- La2GaAl3 (Fmmm), (111) surface: RPBE non-dissociative N2 adsorption energy with the RPBE functional -0.42 eV
- (011) CoFe2Nb2Si surface (Cmcm): DFT-r2SCAN γ_surf 2.73 J/m²
- SnPtCoMn (Pmmn): DFT-r2SCAN (remark: with spin-orbit coupling) decomposition energy (negative if stable) 71 meV/atom
- Au5Bi2Sb4 (P-3m1): r²SCAN+D4 K0 78 GPa
- BaMgO2 (P3121), neutral O vacancy: r²SCAN with the RPA's correction formation energy of a neutral O vacancy including the random phase approximation correction 6.38 eV
- ordered In0.5Ga0.5Te (P6_3mc): DFT-HSE06 V/N 35.8 Å3/atom
- AuCs3I2 (P4/mmm): DFT-HSE06 computed Eg (direct) 3.44 eV
- Ca8HgGe15O40 (P1): r²SCANh ΔEf -2.17 eV atom⁻¹
- PbCuO2 (Imma): DFT-HSE06 magnetization M 0.00 μ_B/atom
- Cu2Ce15O32 (I4/mmm): r²SCAN+U K0 185 GPa
- CuTbBaSeS2 (Cmcm): DFT-r2SCAN mass density 5.65 g/cm^3, decomposition energy (negative if stable) 20 meV/atom
- FeLi2O4 (Fd-3m), start: r²SCAN: DFT (r²SCAN) r²SCAN bandgap before the G₀W₀ correction 1.06 eV
- RbAg2NbS4 (I222), (001) surface: DFT-r2SCAN γ_surf 0.16 J/m²
- AlZnON (R32), Be_Al defect: r²SCAN, against HSE06's band edges acceptor CTL w.r.t. VBM 1.19 eV, trap depth of the deepest defect level, relative to the nearest band edge 1.19 eV
- Sr2CO4 (Pnma): DFT-HSE06 computed electronic band gap 7.22 eV
- TeO2 (C2/c): r²SCAN+rVV10 ΔEf -1.11 eV atom⁻¹ [experiment: TeO2 (P41212): formation enthalpy -77.69 kcal/mol (298 K)]